Calculated properties

HSE06 on r2SCAN geometries predicts that an O atom (bonded to 1 In, 1 Ga and 1 Zn at 1.84 to 2.00 Å) in low-density amorphous structure of InGaZnO₄ at 4.75 grams per cubic centimetre (no defects, quench #7) (remark: such values missed their lab check; a learned potential made the glass) has a ¹⁷O quadrupolar coupling constant C_Q of 5.29 MHz.
r2SCAN ΔSCF on r2SCAN+rVV10 geometries gives a C atom (in C5H5Ru; bonded to H, 2 C and Ru; one of 5 alike) of the adsorbed product of the step RuCp2 → Ru(C5H5)* + C5H5* on Mo(110) (clean surface) (areal coverage of 0.89 per square nanometer) (remark: its lab check passed, but had no case like this; the product may have lower forms) a C 1s binding energy (referenced to the Fermi level, calibrated to one measured line) of 284.45 eV.
optB88-vdW//r2SCAN+rVV10 gives the reaction [C4H7O]H* + RuO4 → [C4H7O]ORuO2(OH)* at a full inhibitor layer of butanal (bound by butanal → C4H8O*; 0.9 per nm²) on non-crystalline Si₃N₄ with 4.3 surface NH₂ and 4.3 surface NH per square nanometer (1.16 nm² periodic slab model) (remark: not checked against measurements; its edge-sharing tetrahedra may be unusually reactive; one patch of a glass that a learned potential made; the slab has a lower form) a transition-state energy relative to the separated reactants of -0.24 eV, an Ea from the adsorbed state of 0.59 eV and a reaction energy before product desorption, relative to the separated reactants of -1.84 eV.
ωB97M-V/C-PCM//B3LYP-D4 predicts that the aqueous cleavage of the B-O bond of B(OH)2-OSi(OH)3 (a cluster model of borosilicate glass) by water (helped by H3PO4) (3 further explicit waters, etchant at 1 mol/L, associative path) (remark: this method missed its lab check) has a Gibbs free energy barrier at 25 °C (largest rise from the reactants or any preceding minimum) of 54.5 kJ mol⁻¹ and a log10(k_Eyring/s⁻¹) per bond at 25 °C with 1 mol/L etchant of 3.2.
HSE gives a vacancy of Ge next to a vacancy of Ge in diamond-cubic Ge (Fd-3m) (at the measured lattice, charge -3, spin 1/2, about C1 symmetry, nucleus: Ge with 3 Ge at 2.50 to 2.52 Å, 5.36 Å from the atom with the most spin) (remark: probably depends on the cell's size; sensitive to the k-mesh; the isotropic part lacks core polarization) a ⁷³Ge Fermi contact hyperfine interaction of -49.7 MHz and a uniaxial part (A∥ − A_iso)/2 of the Ge-73 hyperfine tensor of -0.90 MHz.
scalar-relativistic ωB97M-V predicts that an isolated neutral As–Pb atom pair (lowest-energy spin-unrestricted solution found) (remark: unlike r2SCAN's) has a net number of unpaired spins at a separation of 0.4 Å of 3, a net number of unpaired spins at a separation of 0.5 Å of 1 and a net number of unpaired spins at a separation of 0.6 Å of 1.
r²SCAN predicts that a Zn atom (bonded to 4 O; 2.28 Å from the defect) at interstitial H (charge -1; as a hydroxyl; nearest metals Zn at 2.3 Å, Zn at 2.4 Å, Zn at 2.4 Å, Zn at 2.5 Å and In at 2.8 Å) in amorphous InZnO_x (In/Zn = 1/5) (remark: such values missed their lab check; a learned potential made the glass; it may ionize in a larger cell; metals trap two of the electrons, and in HSE06 such forms are almost never as stable as charge +1) has a ⁶⁷Zn quadrupole coupling constant (C_Q) of -7.9 MHz and an asymmetry ηQ of the quadrupole coupling tensor of 0.29.
PBE0-D3(BJ)//ωB97X-D3(BJ) predicts that the SbO⁺ + F + 2e⁻ channel in electron ionization of gaseous SbOF (remark: not checked against measurements) has a thermochemical reaction threshold ΔE(0 K) of 12.75 eV.
r²SCAN gives an O atom (bonded to 3 In; 3.03 Å from the defect) at an O vacancy holding one H (charge -1; as H on metal; the missing O was bonded to 3 In and 1 Zn; nearest metals In at 1.7 Å, In at 2.0 Å, In at 2.3 Å, In at 3.5 Å and In at 3.9 Å) in amorphous In-Ga-Zn oxide (In:Ga:Zn = 10:1:1) (remark: not checked against measurements; a learned potential made the glass; it may ionize in a larger cell; metals trap two of the electrons, and in HSE06 such forms are almost never as stable as charge +1; without the cell's charged background, about 0.2 eV higher per unit of positive charge; with the core hole its sign may differ) an initial-state O 1s core-level binding energy shift relative to the O average in the defect-free film of -0.48 eV and an initial-state O 1s core-level shift (CLS) from the same atom's binding energy in the pristine structure of -0.04 eV.
r²SCAN gives C migration by the interstitial mechanism in wurtzite AlN (P63mc) (path: the lowest for long-range travel within one plane, charge +2) (remark: a rival form or path lies close; not checked against measurements) an Em(ΔV/V0 = -1.5%, hydrostatic strain) of 1.320 eV, an Em(ΔV/V0 = +1.5%, hydrostatic strain) of 1.472 eV, a migration energy at -2% biaxial strain in the (001) plane of 1.113 eV, a migration energy at +2% biaxial strain in the (001) plane of 1.635 eV, an Em under [100] uniaxial stress at -1% strain (most favourable orientation) of 1.269 eV and an Em under [100] uniaxial stress at +1% strain (most favourable orientation) of 1.376 eV.
GGA-PBEsol predicts that interstitial Cl in Au (Fm-3m) (remark: not checked against measurements; may not be converged with the cell's size) has a site energy of Cl relative to its most favourable site, E_f − E_f,min of 2.18 eV.
scalar-relativistic LDA gives an isolated neutral Si–Ta atom pair (lowest-energy spin-unrestricted solution found) (remark: unlike r2SCAN's) a net number of unpaired spins at a separation of 1.4 Å of 1, a net number of unpaired spins at a separation of 1.5 Å of 1, a net number of unpaired spins at a separation of 1.6 Å of 1, a net number of unpaired spins at a separation of 1.8 Å of 1 and a net number of unpaired spins at a separation of 2.2 Å of 1.
ωB97M-V//r2SCAN+rVV10 gives the reaction HfCl4 → HfCl3* + Cl* at a full inhibitor layer of (dimethylamino)trimethylsilane (bound by SiMe3(NMe2) → SiC4H12N* + CH3*; 0.9 per nm²) on clean, unfunctionalized surface of amorphous Al₂O₃ (1.11 nm² periodic slab model) (remark: not checked against measurements; in the adsorbed product the ligand only bridges to the surface; one patch of a glass that a learned potential made) a reaction energy before product desorption, relative to the separated reactants of -2.05 eV.
r2SCAN with HSE06 band edges gives a Cl dopant on a Si site in C40 MoSi₂ (remark: an unsure finite-size correction; a charge may not be stable; a less sure level; this method missed its lab check) a transition level (-1/-3) above Ev of 0.37 eV and a transition level (-1/-3) below Ec of 0.16 eV.
PBEsol + Landauer transport gives the Σ13 (431)[-111] symmetric tilt grain boundary in fluorite CoSi2 (remark: the same calculation in r2SCAN missed its lab check on pure metals' clean boundaries) a Sharvin-corrected specific resistance of 1.98 fΩ m², a mean electron reflectivity of 61.6 % and a Landauer–Büttiker conductance per unit area of 0.3114 ×10¹⁵ S/m².
r²SCAN gives P on Si's site at the stacking fault on (001) in TiSi2 (Fddd) (with a shift of 1/4[110], axes b < a < c) (remark: not checked against measurements) a segregation energy at the site closest to the fault plane (negative = bound) of -0.059 eV.